Simulation summary

Calculations on HfMoAs (P-62m) with PBEsol+SOC yield a superconducting temperature at other mu star (0.10) of 0.00 K and a superconducting temperature at other mu star (0.16) of 0.00 K.
Calculations on BaRh2P2 (I4/mmm) with r²SCAN yield a superconducting temperature at other mu star (0.10) of 2.8 K and a superconducting temperature at other mu star (0.16) of 0.97 K.